First-principles data

Task: estimate the r2SCAN meta-GGA result for Pt substituting for Cu (site 3 of 4) in Mg3Cu8Zn (space group Cm) (1 in 24).
Answer: energy of substitution -1.20 eV